Pt10TlInAsP (Pmm2)
functional: GGA-PBE
remark: doubtful: it includes the strain energy of another functional's geometry
energy of mixing from Pt10Tl2AsP and Pt10In2AsP in the Pmmm structure: -0.030 meV/atom